First-principles data

MS-PBEl gives the (010) surface of In3Al2PSb4 in Cm (8.8 Å film) a VBM depth below vacuum of 4.81 eV.